Task: estimate the r2SCAN+D3(BJ) result for Ag-site Pt (Pt(Ag)) in orthorhombic AgC₄N₃ [Ima2] (1 in 6).
Answer: total spin magnetic moment of the cell 1 Bohr magnetons and largest local magnetic moment (spin contribution) 0.392 Bohr magnetons

Task: estimate the r2SCAN meta-GGA result for CdGeAs2 [P-4m2].
Answer: calculated band-gap energy 0.00 eV
When CdGeAs2 (I-42d) is measured, the band gap is 0.53 eV (0 K).

Q: What does MACE-MPA-0 (machine-learned potential) give for monoclinic In₂Ag₂AuPd₂(110) surface [C2/m] (11.3 Å film)?
A: The surface energy γ is 0.86 J/m^2.

Q: What does DFT (PBEsol) give for ZnCdSn2O6 [R32] (remark: doubtful: the cell and its end members may not have kept one structure)?
A: The enthalpy of mixing ΔH_mix from the R3̄c end members CdSnO₃ and ZnSnO₃ is 18.88 meV per atom.

Task: estimate the DFT (PBEsol) result for tetragonal AgPtY₂ [P4/mmm] (remark: doubtful).
Answer: density of states N(E) averaged over approximately E_F ± 0.2 eV 0.672 states/eV per atom

Task: estimate the DFT (PBEsol) result for a neutral vacancy on the Zn sublattice (V(Zn)) (site 3 of 3) in rhombohedral Zn₃Sc₂O₆ [R3m] (44-atom cell) (remark: doubtful: the moment doesn't fit the electron count, so bands are partly filled on this k-mesh).
Answer: total spin magnetic moment of the cell 1.72 Bohr magnetons and largest local magnetic moment (spin contribution) 0.302 Bohr magnetons

Q: What does DFT-LDA give for the (100) surface of BaCu2HfSe4 [I222] (12.6 Å film)?
A: The ionization potential is 5.42 eV.

Q: What does r2SCAN meta-GGA give for a neutral Se-on-P antisite (Se(P)) in monoclinic Sc₄PSe₂S [P2/m] (32-atom cell, from the pure elements)?
A: The formation energy E_f is 0.24 eV.

Task: estimate the HISS result for Al-site Ga (Ga(Al)) (13-fold site) in cubic Al₁₆Pt₇Ti₆ [Fm3̄m] (1 in 16).
Answer: density of states N(E) averaged over approximately E_F ± 0.4 eV 0.214 states/eV per atom

Q: What does r2SCAN+SOC give for neutral interstitial H (Hᵢ) in cubic PtCr₄Mo [F4̄3m] (24-atom cell)?
A: The density of states N(E) averaged over approximately E_F ± 0.4 eV is 0.836 states/eV per atom.

Task: estimate the DFT (PBEsol) result for Zn-site Al (Al(Zn)) in tetragonal MnZn₂AgS₄ [I4̄2m] (1 in 8).
Answer: density of states N(E) averaged over approximately E_F ± 0.4 eV 0.267 states/eV per atom, spin polarization P close to the Fermi level 99.37 %, total spin magnetic moment of the cell 17 Bohr magnetons and largest local magnetic moment (spin contribution) 3.685 Bohr magnetons

Q: What does r2SCAN meta-GGA give for Pd-site Co (Co(Pd)) (4-fold site) in trigonal Pd₂Si [P31m] (1 in 18)?
A: The density of states N(E) averaged over approximately E_F ± 0.4 eV is 0.284 states/eV per atom.

Task: estimate the DFT (PBEsol) result for monoclinic Ga₄Ag₂Sc₃(001) surface [C2/m] (7.3 Å film).
Answer: work function φ 4.15 eV

Q: What does LDA+SOC give for an atomically thin sheet of rhombohedral AlSiTe [R3̄m] (1 layer)?
A: The calculated band-gap energy is 1.42 eV.

Q: What does DFT (PBEsol) give for the (100) surface of KNaGdTaO5 [P4/nmm] (5.6 Å film)?
A: The largest local magnetic moment (spin contribution) is 6.818 Bohr magnetons.

Q: What does v2-sregTM give for orthorhombic NbTaHf₂Ge₂ [Immm]?
A: The density of states N(E) averaged over approximately E_F ± 0.2 eV is 0.456 states/eV per atom.

Q: What does r2SCAN meta-GGA give for NbVFe2 [P4/mmm] (remark: doubtful)?
A: The lattice parameter a is 2.964 angstrom and the unit-cell edge length c is 6.225 angstrom.

Task: estimate the r2SCAN meta-GGA result for tetragonal PtRu₂Ti₃(101) surface [P4/mmm] (5.9 Å film).
Answer: surface energy γ 2.55 J/m^2

Task: estimate the DFT (PBEsol) result for Sr4Po3S [Pm-3m].
Answer: shear sound speed (polycrystalline) 1.913 km s⁻¹ and elastic Debye temperature θ_D 191.6 K

Q: What does TM give for tetragonal In₂FeSe₄ [I4̄2m]?
A: The magnetic moment per atom is 0.57 μB per atom.

Task: estimate the HSE06 hybrid DFT result for rhombohedral Zn₂HgS₂Se(112̄0) surface [R3m] (9.8 Å film).
Answer: ionization potential 6.01 eV

Task: estimate the DFT (PBEsol) result for a film with its surfaces parallel to the (100) planes of In₃Zr (about 11 Å thick, with Pb for the outermost In).
Answer: density of states N(E) averaged over approximately E_F ± 0.2 eV 0.517 states/eV per atom

Q: What does DFT (PBEsol) give for the (010) surface of Pb3Zn2S5 [C2/m] (4.1 Å film)?
A: The ionization potential is 5.39 eV.

Q: What does DFT (PBEsol) give for Ag7Cu3 [P4/mmm]?
A: The density of states N(E) averaged over approximately E_F ± 0.2 eV is 0.276 states/eV per atom.

Q: What does vdW-DF2 give for a neutral Pd-on-Cu antisite in ScPdCuSn [F-43m] (32-atom cell)?
A: The density of states N(E) averaged over approximately E_F ± 0.4 eV is 0.406 states/eV per atom.

Task: estimate the DFT (PBEsol) result for Li10CuAgO8 [C2/m] (remark: doubtful: two programs disagree under PBEsol).
Answer: electron effective mass 1.15 m_0

Q: What does r2SCAN meta-GGA give for a neutral vacancy on the Sc sublattice (V(Sc)) (next to 2 Ge, 6 Ru and 6 Sc) in orthorhombic Ru₅Sc₆Ge [Immm] (24-atom cell)?
A: The density of states N(E) averaged over approximately E_F ± 0.4 eV is 0.517 states/eV per atom.

Task: estimate the SCAN result for Ni8BC3 [P422].
Answer: density of states N(E) averaged over approximately E_F ± 0.4 eV 0.507 states/eV per atom

Task: estimate the SevenNet-l3i5 (machine-learned potential) result for a neutral Al-on-La antisite (site 1 of 5) in La14YAl [P4/mmm] (32-atom cell, from the pure elements).
Answer: formation energy E_f -0.37 eV

Q: What does r2SCAN+D3(BJ) give for a neutral Ta vacancy in Ta2WVS8 [Imm2] (24-atom cell)?
A: The mean outward relaxation of the nearest neighbours around the defect is 0.040 angstrom and the largest host-atom relaxation distance is 0.075 angstrom.

Q: What does r2SCAN meta-GGA give for Sn-site As (As(Sn)) (site 1 of 3) in orthorhombic Sn₄Ag₃MgBa₂ [C222] (1 in 12)?
A: The density of states N(E) averaged over approximately E_F ± 0.4 eV is 0.403 states/eV per atom.

Q: What does HSE06 hybrid DFT give for monoclinic KBr₂ [C2/m]?
A: The calculated band-gap energy is 3.31 eV.